Calculated properties

gas-phase dissociative electron attachment e⁻ + In(OMe) → In + OCH3⁻
functional: CCSD(T)//ωB97X-D3(BJ)
remark: not checked against measurements
thermochemical threshold energy at 0 K: 1.93 eV

CH2CH adsorbed on Al3Sc(111) exposing both Al and Sc atoms
functional: rev-vdW-DF2
remark: this method missed its lab check
formation energy (against CH4(g) and H2(g)): 2.00 eV

amorphous Ga-Zn mixed oxide with a molar Ga-to-Zn ratio of 5:1, O atom (bonded to 4 Ga; 3.63 Å from the defect) at interstitial H (charge -1; as H on metal; nearest metals Ga at 1.6 Å, Ga at 2.5 Å, Ga at 2.8 Å, Ga at 3.0 Å and Ga at 3.3 Å)
functional: DFT (r2SCAN)
remark: such values missed their lab check; a learned potential made the glass; usually not the lowest form at this charge
quadrupole coupling C_Q of ¹⁷O: 2.27 MHz
field-gradient asymmetry η: 0.53

4H-SiC, hydrogen interstitial paired with the hydrogen interstitial, 4H polytype, charge -1, spin 1/2, about C1 symmetry, nucleus: Si with 4 C at 1.89 to 1.90 Å and 1 H at 1.95 Å, 1.95 Å from the atom with the most spin
functional: PBEsol on HSE06 geometries
remark: this charge is never the stable one
net spin on the atom (in its Voronoi cell): 0.019 electrons

TiN(111), with a full layer of O in the places of the next N, surface Ti atom (bonded to 3 O and 3 N; 0.9 Å below the surface's top heavy atom; one of 12 alike)
functional: r2SCAN on r2SCAN+rVV10 geometries
remark: an idealized termination
Bader charge of Ti (ground state): 2.06 e
Bader charge of Ti (with the core hole, counting its charge): 1.68 e

a-In–Ga–Zn–O with cation ratio In:Ga:Zn = 3:1:1, Zn atom (neighbours O at 1.93, 2.08, 2.12 and 2.12 Å; H at 1.78 Å; nearest metal In at 3.08 Å; 1.78 Å from the defect) at an O vacancy holding two H (charge 0; as two H on metals; the missing O was bonded to 2 In and 2 Zn; nearest metals Zn at 1.9 Å, In at 2.2 Å, Zn at 2.5 Å, In at 2.5 Å and Zn at 3.0 Å)
functional: LAK ΔSCF on r2SCAN geometries
remark: not checked against measurements; a learned potential made the glass
core-level Zn 2p binding-energy shift (relative to its element's mean in the defect-free film): 0.53 eV

amorphous Ga-Zn mixed oxide with a molar Ga-to-Zn ratio of 1:2, Zn atom (neighbours O at 1.82, 1.84 and 2.23 Å; nearest metal Zn at 3.05 Å; 2.23 Å from the defect) at an O vacancy (charge +2; the missing O was bonded to 1 Ga and 3 Zn; nearest metals Ga at 2.1 Å, Zn at 2.2 Å, Zn at 2.4 Å, Zn at 3.1 Å and Zn at 3.1 Å)
functional: DFT (r2SCAN)
remark: such values missed their lab check; a learned potential made the glass
quadrupole coupling C_Q of ⁶⁷Zn: -50.8 MHz
field-gradient asymmetry η: 0.64

a-HfO2 with an OH site density of 6.7 sites/nm², reaction [C2H5O]* + HfI4 → I* + [C2H5O]HfI3 at a full inhibitor layer of ethanol (bound by EtOH + OH* → C2H5O* + H2O; 5.9 per nm²), less one molecule per cell,, in-plane cell area 1.19 nm²
functional: optB88-vdW//r2SCAN+rVV10
remark: not checked against measurements; in the adsorbed product the ligand only bridges to the surface; one patch of a glass that a learned potential made
reaction energy (from the separated reactants to the adsorbed products): -1.45 eV

initially bare Mo(100), after adsorbing 15.2 N per nm², reaction NH3(g) → N(surface) + 3/2 H2(g), 0.79 nm² cell
functional: RPBE//r2SCAN+rVV10
remark: r2SCAN+rVV10 missed its lab check; a rebuilt layer, which a real surface needn't reach; r2SCAN+rVV10's magnetism here may be an artefact
mean reaction energy (from zero up to this coverage): -0.16 eV

a-In–Ga–Zn–O with cation ratio In:Ga:Zn = 10:1:1, O atom (bonded to 3 In and 1 Zn; 2.80 Å from the defect) at interstitial H (charge -1; as H on metal; nearest metals Zn at 1.8 Å, In at 2.0 Å, In at 2.1 Å, Zn at 3.2 Å and In at 3.3 Å)
functional: LAK on r2SCAN geometries
remark: such values missed their lab check; a learned potential made the glass; usually not the lowest form at this charge
quadrupole coupling C_Q of ¹⁷O: 2.26 MHz

Al-O bond breaking by H2O, with assistance from NH3, in the water-solvated Al(OH)2(H2O)-OAl(OH)2(H2O) cluster model of Al2O3, 3 extra explicit H2O, [etchant] = 1 M, hydrolysis pathway
functional: PBE0-D3(BJ)/SMD//B3LYP-D4
remark: this method missed its lab check; the change with temperature is unreliable; the metal has fewer neighbors than in many solids, so may react far more easily than its film; the metal may hold too few waters; ωB97M-V's barriers on metals are below measured ones; forms with a further bridge, which can be much lower, were left out
log10 of the Eyring rate per bond in s⁻¹ (80 °C, 1 mol/L of etchant): 6.4

wurtzite GaN with Ca on 8.33% of the cation sites and Ti on 8.33% of the cation sites, (0001) film at -2% biaxial strain, one quasi-random Ga40Ca4Ti4N48 cell, single domain
functional: r2SCAN+rVV10
clamped-ion piezoelectric constant e33: -0.97 C/m²
internal-strain part of the piezoelectric constant e33: 1.81 C/m²
clamped-ion elastic constant C33: 438 GPa

SiH3Cl on Ru(0001) precovered with 0.25 ML O in hcp sites, (2×2) cell, coverage 0.99 per nm², reacted: split into SiHCl (on O and Ru) and 2 × H (on Ru), 2 Si-H bonds opened
functional: r2SCAN+rVV10
remark: not checked against measurements; other products may be lower
reactive adsorption energy from the gas (negative if exothermic): -2.78 eV

W in Im-3m, interstitial Cl
functional: DFT-PBEsol
remark: not checked against measurements; may not be converged with the cell's size
formation energy relative to that of Cl's most stable site: 3.82 eV

the gas-phase reaction Al(N(CH3)2)2Br → Al(N(CH3)2)Br + N(CH3)2
functional: a collision-limit estimate on CCSD(T)//PBE0-D3(BJ) with Lindemann falloff
remark: not checked against measurements
log10 of an upper bound on the rate constant in s⁻¹ (300 °C, in 100 Pa of N2): -14.9

the reaction Si3H8* → SiH3SiH2* + SiH3* on Si-terminated tetragonal MoSi2(112) precovered with 12.1 O per nm², 1.24 nm² cell
functional: optB88-vdW//rev-vdW-DF2
remark: the same calculation in rev-vdW-DF2 missed its lab check on clean surfaces' barriers; the layer has a lower arrangement that the search missed; the surface itself rearranges; may include a further rebuilding of the surface; a lower path, on which other bonds change too, may exist; only an estimate, as no saddle converged
energy of the transition state relative to the gas-phase reactant: 0.32 eV

Ga2O3 in the amorphous state, O atom (bonded to 3 Ga; 2.73 Å from the defect) at interstitial H (charge -1; as a hydroxyl; nearest metals Ga at 2.4 Å, Ga at 2.7 Å, Ga at 3.6 Å, Ga at 3.7 Å and Ga at 3.7 Å)
functional: DFT (r2SCAN)
remark: such values missed their lab check; a learned potential made the glass; metals trap two of the electrons, and in HSE06 such forms are almost never as stable as charge +1
quadrupole coupling C_Q of ¹⁷O: 5.79 MHz
field-gradient asymmetry η: 0.75

vapor-phase conversion of MoO2Br2 and CO to MoOBr2 and CO2 via oxygen transfer
functional: PW6B95-D3(BJ)//ωB97X-D3(BJ)
remark: the same calculation in ωB97M-V missed its lab check on transition metals' reaction enthalpies
reaction enthalpy at 298 K: 24.2 kJ/mol

a-TiO2 with an OH site density of 4.1 sites/nm², tetrakis(dimethylamido)titanium adsorbed on a full inhibitor layer of butanethiol (bound by BuSH + OH* → C4H9S* + H2O; 2.7 per nm²), less one molecule per cell,, surface cell area 1.46 nm², p = 10 Pa
functional: transition-state theory on rev-vdW-DF2//r2SCAN+rVV10
remark: not checked against measurements; one patch of a glass that a learned potential made; with estimated vibrations
log10 of the equilibrium fractional coverage by the intact molecule, ignoring reactions (250 °C): -4.0

pristine rhodium (111) substrate, Cl atom (bonded to 3 Rh of the surface; one of 2 alike) of reacted InCl3 (split into ClIn (on Rh) and 2 × Cl (on Rh)), surface concentration Γ = 1.01 nm⁻²
functional: RPBE ΔSCF on r2SCAN+rVV10 geometries
remark: not checked against measurements; other products may be lower
core-level Cl 2p3/2 binding-energy shift (relative to Cl bonded to In in gaseous InCl3, after adding the adsorbate-free surface's work function): -2.15 eV

reactant complex of the gas-phase oxidative addition Rh(acac) + HI → RhH(acac)I, triplet; acac: acetylacetonate
functional: ωB97X-D3(BJ)
I-H distance (bond that the reaction breaks): 1.62 Å
I-H Mayer bond order (bond that the reaction breaks): 0.94
Rh-I distance (bond that the reaction forms): 2.62 Å
Rh-I Mayer bond order (bond that the reaction forms): 0.59
Rh-H distance (bond that the reaction forms): 3.13 Å
Rh-H Mayer bond order (bond that the reaction forms): 0.00

diamond cubic Si, vacancy, total magnetic moment 1 μB for q = -1 and 0 μB for q = -2
functional: hybrid DFT (HSE06)
remark: the spin is unsure
transition level above valence band (-1/-2): 0.94 eV
transition level below conduction band (-1/-2): 0.20 eV

Ta(CO)3 adsorbed on N-terminated ε-TaN(10-11)
functional: rev-vdW-DF2
remark: this method missed its lab check
formation energy (against Ta(s), CH4(g), H2O(g) and H2(g)): 2.13 eV

single gas-phase pair of neutral K and Cr atoms, lowest electronic state found, relative to the separated-atom limit
functional: scalar-relativistic MP2
remark: not checked against measurements
interaction energy (0.2 Å apart): 8743.7 eV
interaction energy (0.25 Å apart): 5499.9 eV
interaction energy (0.3 Å apart): 3604.9 eV
interaction energy (0.35 Å apart): 2441.8 eV
interaction energy (0.4 Å apart): 1700.4 eV
interaction energy (0.45 Å apart): 1223.7 eV